Mn6Bi2P (space group P-62m), spins ferromagnetic by DFT (PBEsol) → unit-cell parameter a 6.816 Å, cell parameter along the c axis 3.374 Å, ρ<sub>calc</sub> 9.524 g/cm³, mean NN distance 2.411 Å
Co<sub>3</sub>Pd (space group P-6m2) by r2SCAN+rVV10 → mean density of states in a window of roughly ±0.2 eV centred on E<sub>F</sub> 0.781 states/eV per atom, average v<sub>F</sub> 3.567 10⁵ m/s, degree of spin polarisation around E<sub>F</sub> -66.44 %, maximum site-projected spin moment 1.941 μB
InAl<sub>2</sub>AsSb<sub>2</sub> (space group Cm) by PET-OMat-S (machine-learned potential) (remark: without LO-TO splitting) → highest phonon wavenumber at q = 0 (without LO–TO splitting) 325 1/cm
Pb<sub>2</sub>SiGe<sub>2</sub> (space group Cm) by DFT (PBEsol) → mean atomic volume 28.4 Å^3/atom
TiZrHf₆P₂ (space group P4/mmm) by r2SCAN meta-GGA → ρ<sub>calc</sub> 9.438 g/cm³, mean NN distance 2.593 Å, unit-cell parameter a 4.816 Å, cell parameter along the c axis 9.650 Å, avg. NN distance at the P site (6 neighbors) 2.418 Å
La<sub>2</sub>Bi (space group I4/mmm) by DFT (PBEsol) → mean atomic volume 32.7 Å^3/atom
CdHg<sub>4</sub>Se<sub>2</sub>Te<sub>3</sub> (space group I-4m2) by SG4 → formation energy -0.18 eV atom⁻¹
Li<sub>2</sub>YScTe<sub>4</sub> (space group P2/m) by LMBJ (remark: doubtful) → electron effective mass 0.48 mₑ
Rb<sub>2</sub>GeBr<sub>3</sub>Cl<sub>2</sub>I (space group P1), ordered Cm structure with 40% unlike-atom pairs by HSE06 hybrid DFT (remark: doubtful: it includes the strain energy of another functional's geometry) → energy relative to the Cm ordering with 60% unlike pairs 4.310 meV/atom
Au2In2Sb (space group P-3m1), +2% biaxial strain in the (0001) plane, other dimensions held by vdW-DF3-opt1 → computed bandgap 0.00 eV
Al<sub>6</sub>GaP<sub>4</sub>As<sub>3</sub> (space group R3m), biaxially strained by -0.8% in the (0001) plane by HSE06 hybrid DFT → mean atomic volume 21.2 Å^3/atom
Pb2AlNbO6 (space group Fm-3m) by optB88-vdW → computed bandgap 2.60 eV
carbon disulfide (space group P4<sub>2</sub>/mnm), under 1.5 GPa pressure by DFT-LDA → mean atomic volume 20.3 Å^3/atom
HfMnIr (space group Imma) by DFT (PBEsol) → formation energy -0.65 eV atom⁻¹
Mo3WS12 (space group Cm) by r2SCAN meta-GGA (remark: doubtful: it includes the strain energy of another functional's geometry) → formation energy -0.35 eV atom⁻¹
Hf<sub>2</sub>Pt<sub>2</sub>SSe<sub>7</sub> (space group P3m1) by PET-OMat-S (machine-learned potential) (remark: doubtful: it includes the strain energy of another functional's geometry) → formation energy -0.89 eV atom⁻¹
InGa3Al3P7 (space group R3m) by DFT (PBEsol) → frequency of the lowest Γ-point optical mode (negative values denote imaginary frequencies) 41.36 1/cm
Nb<sub>2</sub>W<sub>2</sub>S<sub>7</sub>Se (space group P3m1), +5.4% shear, axes [1-100] and [0001] by DFT-LDA → mean density of states in a window of roughly ±0.4 eV centred on E<sub>F</sub> 0.379 states/eV per atom
MgZrZn (space group P4/nmm) by DFT (PBEsol) → bulk modulus K 70 GPa
simple cubic silicon, biaxially strained by +0.75% in the (001) plane by optB88-vdW → computed bandgap 0.00 eV [observed: unstrained Si (phase not stated): band gap = 1.17 eV (near 0 K)]
Y4PtAl3 (space group Pmm2), -4.5% biaxial strain in the (010) plane by HSE06 hybrid DFT → mean density of states in a window of roughly ±0.2 eV centred on E<sub>F</sub> 0.515 states/eV per atom
CaTiP₂O₈ (space group C2/m, monoclinic), +3.6% biaxial strain parallel to (100), zero out-of-plane strain by CAM-B3LYP → strong optical absorption onset E<sub>onset</sub> at 10 μm⁻¹ 7.559 eV, R(589 nm) 5.783 %, RI at 589 nm 1.633, optical constant k at λ = 589 nm 0.000, RI at 193 nm 1.843, optical constant k at λ = 193 nm 0.000
Sn3GeO8 (space group Immm), -1.6% biaxial strain in the (001) plane by r2SCAN meta-GGA → strong optical absorption onset E<sub>onset</sub> at 10 μm⁻¹ 4.340 eV, R(589 nm) 11.22 %, RI at 589 nm 2.007, optical constant k at λ = 589 nm 0.000, RI at 193 nm 2.251, optical constant k at λ = 193 nm 0.321
B2 PdAl, +0.5% [111] uniaxial strain by rev-vdW-DF2 → mean density of states in a window of roughly ±0.2 eV centred on E<sub>F</sub> 0.317 states/eV per atom, average v<sub>F</sub> 10.51 10⁵ m/s, E<sub>strained</sub> − E<sub>unstrained</sub> 0.230 meV/atom, uniaxial tensile stress (negative in compression) 1.077 GPa